| compound | symmetry | theory | V/N [Å^3/atom] |
|---|---|---|---|
| MgPd2Ga | P4/mmm | DFT (PBEsol) | 15 |
| In7AlN8 | P3m1 | DFT (PBEsol) | 15 |
| V6RhSi | Pm-3 | DFT (r2SCAN) | 13 |
| MgTiN2 | R-3m | PET-OMAD-S (machine-learned potential) | 10 |